DFT results

CsTlO$_2$ in No. 160; SOGGA; lowest optical phonon at the zone centre (negative if imaginary): 51.82 cm⁻¹
Sc$_4$In$_2$YN$_7$ in No. 160; r2SCAN+D3(BJ)-ATM; formation energy: -1.5 eV/atom